{"compound": "amorphous SiO2 with 4.1 F per nm²", "system": "reaction HfCp(NMe2)3 → Hf(C5H5)(NMe2)2* + NMe2* (opening one of the surface's Si-O bonds; HfCp(NMe2)3 = (cyclopentadienyl)tris(dimethylamido)hafnium), 1.45 nm² cell", "method": "optB88-vdW//r2SCAN+rVV10", "remark": "r2SCAN+rVV10 missed its lab check on barriers; one patch of a glass that a learned potential made; the slab has a lower form", "energy barrier with respect to the adsorbed state [eV]": 0.01, "energy of the transition state with respect to the separated reactants [eV]": -1.02}
{"compound": "mono-H-terminated Si(111), one H per top-layer Si", "system": "etch step (*Si)GeBr3 → *SiBr + GeBr2(g) (GeBr2 leaving), 1.15 nm² cell", "method": "HSE06-D3(BJ)//r2SCAN+rVV10 with a CCSD(T) cluster correction", "remark": "r2SCAN+rVV10 missed its lab check on barriers", "activation energy [eV]": 1.24, "barrier for the reverse step, starting from the adsorbed products [eV]": 0.83}